Simulation summary

HgZnF4 (space group C2/c) by r2SCAN -> density 7.29 g/cm³, energy above competing phases 22 meV/atom, cohesive energy 2.96 eV/atom
Mg2BeO3 (space group Pmn21) by r2SCAN -> density 3.43 g/cm³, energy above competing phases 39 meV/atom, cohesive energy 5.56 eV/atom
V₅Fe₁₀Ga₄Si (space group I4/m) by r2SCAN -> bulk modulus 159 GPa
Ga₂TiO₂ (space group P2₁) by r2SCAN -> density 4.88 g/cm³, energy above competing phases 202 meV/atom, cohesive energy 5.00 eV/atom, states at Fermi level 0.12 per eV per atom
Li₂CoP₄O₁₂ (space group P1̄) by HSE06 -> formation energy -2.28 eV per atom
TeSe₂ (space group P3̄m1) by G0W0@HSE06 with spin-orbit coupling -> inversion energy by G0W0 (negative if inverted) 0.24 eV, margin of the class by G0W0 0.24 eV
MgVO₂ (space group R3̄m) by r2SCAN -> density 4.67 g/cm³, energy above competing phases 17 meV/atom, cohesive energy 5.62 eV/atom
Lu₂Ta₃ReRu₈OsSn₅(111) surface (space group P1) by r2SCAN -> surface energy 2.20 J/m²
NaLiTe (space group P4/nmm) by r2SCAN -> density 3.49 g/cm³, energy above competing phases -13 meV/atom, cohesive energy 2.82 eV/atom
Sr₂ZnI₆ (space group Pc) by r2SCAN -> density 4.11 g/cm³, energy above competing phases 21 meV/atom, cohesive energy 2.92 eV/atom
AgRuTaO₅ (space group P2₁/c) by r2SCAN -> formation energy -1.79 eV per atom
Hf₂Ta₂HgSi(010) surface (space group F222) by r2SCAN -> work function 3.53 eV